{"formula": "silicon(IV) selenide", "sg": "I-42d", "case": "(110)-oriented surface, t_film = 8.0 Å", "xc": "PBE+D3", "remark": "doubtful: it includes the strain energy of another functional's geometry", "specific surface energy [J/m^2]": 0.61}
{"formula": "Sc2InN3", "sg": "P-3m1", "case": "point defect C_N (next to 3 In and 3 Sc), 1 of 12 replaced", "xc": "r2SCAN meta-GGA", "remark": "doubtful: it includes the strain energy of another functional's geometry", "ΔE_sub [eV]": 3.69}